Simulation summary

Calculations on orthorhombic Rb2UF6 [Cmcm] with r²SCAN+U shifted to the HSE06 gap yield a n<sub>∞</sub> of 1.52, a high-frequency dielectric constant ε<sub>∞</sub> of 2.31, a refractive index at 589 nm of 1.53, a birefringence Δn at long wavelengths of 0.012, a birefringence at a wavelength of 589 nm of 0.010 and an Abbe number V<sub>d</sub> of 63. When Rb2UF6 (phase not stated) is measured, the refractive index is 1.473 (least principal value).